Task: estimate the PBEsol ΔSCF on r²SCAN geometries result for an added Al atom (bonded to 1 O at 1.78 Å and 4 N at 1.93 to 2.23 Å; in the electrode's outer plane) at Al on Ta's site (in the electrode's outer plane) in a stack of TaN(001)/a-HfO<sub>2</sub>/TaN(001) (+4.8 O/nm²) (remark: atoms' shifts narrowly missed their lab check; one small model of the interface; the stack has a lower, rebuilt form; the oxide's binding energies are probably too high).
Answer: Fermi-level-referenced Al 2p binding energy (calibrated with one measured line) 74.66 eV

Task: estimate the LAK ΔSCF on r²SCAN geometries result for the mean line of the regular Al atoms 3 to 5.5 Å from the metal in the amorphous Al2O3 in a stack of Mo/a-Al<sub>2</sub>O<sub>3</sub>/Mo junction with (110)-oriented electrodes (remark: one small model of the interface; the stack has a lower, rebuilt form; the oxide's binding energies are probably too high).
Answer: Fermi-level-referenced Al 2p binding energy (calibrated with one measured line) 75.28 eV

Q: What does HSE06 ΔSCF give for an added Al atom (bonded to 3 N at 1.85 to 1.91 Å; 2.1 Å into the amorphous Si3N4 from the interface) at a Si dangling bond (backed by three N) with Al in place of the Si (charge -3; spin moment 1 μB; 2.1 Å into the amorphous Si3N4 from the interface) in a stack of SiO2 on Si3N4 (remark: atoms' shifts narrowly missed their lab check; one small model of the interface; the mean of any spin-split line; includes a move of the unpaired electrons, which photoemission may not show)?
A: The Al 2p peak position (binding energy, amorphous Si<sub>3</sub>N<sub>4</sub> VBM at zero, calibrated to one experimental peak) is 69.76 eV.

Q: What does PBEsol ΔSCF on r²SCAN geometries give for an Al atom (bonded to 1 H at 1.78 Å, 1 O at 1.97 Å and 4 Ti at 2.74 to 2.88 Å; bonded to the added H; in the electrode's outer plane) at interstitial H (0.9 Å outside the electrode's outer plane) in a stack of amorphous HfO<sub>2</sub> layer between (001)-oriented Ti<sub>3</sub>AlC electrodes (remark: atoms' shifts narrowly missed their lab check; one small model of the interface; the stack's own moments are left out)?
A: The Fermi-level-referenced Al 2p binding energy (calibrated with one measured line) is 73.04 eV.